Simulation summary

When a (001) slab of Ba1 Cu2 Ge1 (space group Pmmn, #59) is calculated with r2SCAN, the work function is 1.86 eV.

We ran r2SCAN on a (310) slab of Ga2 Mg1 Sc2 (space group P4/mbm, #127) and found that its work function is 3.89 eV.

We ran r2SCAN on the (210) surface of YThN2 (space group P4/mmm) and found that its work function is 2.24 eV.

When a (11-22) slab of hexagonal VB2 is calculated with r2SCAN, the work function is 4.69 eV. In the lab, VB2 (P6/mmm) shows a work function of 3.95 eV (thermionic emission).